Simulation summary

[PBE+D3(BJ)] ordered TaW0.5Mo0.5S4 in Pmm2, neutral vacancy on the sulfur sublattice (next to 1 Mo and 2 Ta), calculated in a cell of 24 atoms: D(E) averaged from about 0.4 eV below to about 0.4 eV above E_F = 0.404 states/eV per atom
[PET-OMat-S (machine-learned potential)] Ni2Al5 in R-3m: bulk elastic modulus = 110 GPa